LuAlO3 in R-3c | GGA-PBEsol | density 8.404 g/cm³ | mean distance to the nearest neighbour 1.944 Å | lattice constant a 5.231 Å | lattice constant c 12.50 Å | mean distance from the Lu site to its 3 nearest neighbours 2.179 Å; vs expt.: LuAlO3 (perovskite, Pnma): density 8.34 g/cm³ (single crystal)